tetragonal Ba3Ni2O6(101) surface (I4/mmm), 3.8 Å thick / PBEsol+DMFT / max. long-lived d moment (PM state): 1.056 μ_B / largest equal-time local magnetic moment of any d shell: 1.507 μ_B / quasiparticle mass enhancement factor m*/mb: 2.882